Calculated properties

r2SCAN+rVV10 gives TlGaZrBr6 (P-31c, no. 163) a volume of 34.7 Å³/atom. DFT-r2SCAN predicts that Sr3Zn4Ga2 (C2/m, no. 12) has a volume of 24.1 Å³/atom.